{"compound": "Cl adsorbed on fluorite-type CoSi2(110) (one atom per surface cell)", "system": "lateral cell area of 120 Å²", "method": "DFT (r2SCAN)", "remark": "the bare face reconstructs in this cell", "d_Co-Cl (mean, added atom–substrate bonds) [Å]": 2.37, "d_Si-Cl (mean, added atom–substrate bonds) [Å]": 2.20}